According to DFT (r2SCAN), the Dy-Cu-Ga compound Dy4Cu3Ga in R-3m has an E_form of -0.36 eV/atom. According to r²SCAN+rVV10, the (11-1) surface of Ba19In9N9 in C2/m has a surface energy σ of 0.53 J m-2.